Computed values

Formula; Space group; System; Functional; Remark; Result
CaPtAs; I41md; r2SCAN structure; r2SCAN; -; Fermi velocity averaged over the Fermi surface 4.94 ×10⁵ m/s
O vacancy binding two H atoms in amorphous In-Zn-O (In:Zn = 1:5); -; avg. over sites; DD-PBE0 + transition-state theory with r2SCAN prefactors; "a learned potential made the glass; not checked against measurements; a larger cell would probably lower r2SCAN's barrier at most sites"; "log10 hop frequency per second over the lowest barrier taking two H bonded to metals to one H bonded to a metal plus a hydroxyl, charge 0, 100 °C -1.1; log10 hop frequency per second over the lowest barrier taking two H bonded to metals to one H bonded to a metal plus a hydroxyl, charge 0, 250 °C 3.0; log10 hop frequency per second over the lowest barrier taking two H bonded to metals to one H bonded to a metal plus a hydroxyl, charge 0, 400 °C 5.4"
Cr adatom on a free-standing 1T-HfS2 monolayer containing a single top-layer S vacancy; -; -; RPBE on r2SCAN+rVV10 geometries; the same calculation in r2SCAN+rVV10 missed its lab check; "E_bind at the most favourable binding site, free-atom reference, positive when bound 1.98 eV; transition-state energy relative to the isolated atom, for passage through the sheet 0.21 eV; most favourable site energy, adatom on the perfect sheet taken as zero 0.10 eV; energy of the penetration transition state referenced to the adatom on the pristine sheet 2.28 eV"
freestanding Hf0.5Zr0.5O2 membrane with (101) faces and 5 cation layers, derived from the tetragonal P42/nmc polymorph; -; orientation given in the axes of a 3.6 × 3.6 × 5.2 Å cell, Hf planes alternating with Zr planes, 3 HCl per surface, in-plane cell area 45 Å²; r2SCAN+rVV10; "not checked against measurements; it may have no barrier to the lower form; sensitive to the arrangement of H; only metastable; the k-mesh can miss a band edge"; "ionisation potential referenced to the higher of the two faces' vacuum levels 8.00 eV; surface ionization potential on the side where the vacuum level lies lower 7.63 eV; electron affinity of the surface with the higher vacuum level 3.98 eV; electron affinity (E_vac − EC), lower-E_vac surface 3.61 eV; calculated band-gap energy (counting any surface states) 4.02 eV"
aqueous-phase silicon–nitrogen bond hydrolysis assisted by NH3 in silicon nitride modeled as the Si(OH)3-NHSiH3 cluster; -; plus 3 explicit H2O, etchant conc. 1 M, proceeding associatively; ωB97M-V/SMD//B3LYP-D4; this method missed its lab check; "electronic energy change from the isolated reactants to intermediate 3 (adduct) -45.1 kJ/mol; ΔEel(separated reactants → TS4, Si–N scission) -39.2 kJ/mol; electronic energy of the product complex relative to the isolated reactants -74.1 kJ/mol"
molybdenum; Im-3m, No. 229; substitutional calcium (CaMo); r2SCAN + defect scattering theory; -; residual resistivity increase per at.% of defects, dilute limit 3.94 μΩ cm per at.%
OH⁻-induced Si–Si cleavage of Si(OH)3-SiH2OH in water (cluster model for Si); -; plus 3 explicit H2O, etchant conc. 1 M, proceeding associatively; ωB97M-V/C-PCM//B3LYP-D4; this method missed its lab check; "ΔG‡(25 °C, largest rise from reactants or any earlier minimum) 42.5 kJ/mol; log₁₀(k_TST/s⁻¹) per bond (25 °C, [etchant] = 1 M) 5.3"
electron-induced heterolysis Sc(SiH3)Cl2 → ScCl2⁺ + SiH3⁻ in the gas phase; -; -; ωB97M-V//ωB97X-D3(BJ); not checked against measurements; thermochemical threshold at 0 K 8.08 eV
CuInP2S6-type monolayer of CuInP2Se6; -; relaxed from a polar start, dipole pointing up; HSE06 on r2SCAN+rVV10 geometries; "not checked against measurements; another form is lower than the polar one"; "vertical electric polarisation P_2D (upwards taken as positive) 3.320 pC/m; out-of-plane electrostatic potential difference Δφ, vacuum above minus below 0.375 V"
the aqueous cleavage of the Y-O bond of Y(OH)2(H2O)-OY(OH)2(H2O) (a cluster model of Y2O3) by OH⁻; -; 3 further explicit waters, etchant at 1 mol/L, hydrolysis; B3LYP-D4/C-PCM; "this method missed its lab check; the metal has fewer neighbors than in many solids, so may react far more easily than its film; the metal may hold too few waters; ωB97M-V's barriers on metals are below measured ones; forms with a further bridge, which can be much lower, were left out"; Gibbs free energy increase at 25 °C between the two points that define the ωB97M-V barrier 28.0 kJ/mol
amorphous oxide with a metal composition of In:Ga:Zn = 3:1:2; -; "O atom (bonded to 1 Ga and 3 Zn; 2.75 Å from the defect) at interstitial H (charge +1; as a hydroxyl; nearest metals Zn at 2.3 Å, Ga at 2.4 Å, Zn at 2.7 Å, In at 2.8 Å and Ga at 2.9 Å)"; HSE06 on r2SCAN geometries; "such values missed their lab check; a learned potential made the glass"; ¹⁷O C_Q -2.42 MHz
Ga-doped tetragonal (P42/nmc) Hf0.5Zr0.5O2 with Ga on 6.25% of cation sites and compensating vacancies on 1.56% of O sites; -; lattice-matched to the polar phase's (001) plane under -2% biaxial strain, own minimum-energy orientation, cation disorder from a single Hf15Zr15Ga2O63 SQS; LDA; not checked against measurements; average high-frequency dielectric constant ε∞ 5.32